Computed values

monoclinic Ga2O3, S dopant on an O site complexed with the Ga vacancy (S_O–V_Ga), Ga site with 4 O neighbours at a mean 1.84 Å and O site with 3 Ga neighbours at a mean 1.87 Å, magnetic moment 0 μ_B at q = +3 and 1 μ_B at q = +2 by HSE (remark: it has rearranged away from the named sites; the same atoms are lower as another defect; one charge is never the lowest (negative U); one vibration describes it poorly; from an extrapolated curve; such barriers missed their lab check, and real ones can be far lower) -> Eb,n (classical, CC diagram, q = +3 before capture) 0.10 eV, electron capture barrier from Marcus theory (initial charge state +3) 0.10 eV
m-HfO2, In dopant on a Hf site complexed with a Nb dopant on a Hf site (In_Hf–Nb_Hf), total magnetic moment 1 μB for q = +1 and 0 μB for q = 0 by DD-r2SCAN (remark: the host also self-traps holes; from an extrapolated curve; such barriers missed their lab check, and real ones can be far lower) -> classical barrier for hole capture at charge state 0 (configuration-coordinate diagram) 0.02 eV, Marcus barrier for hole capture in charge state 0 0.03 eV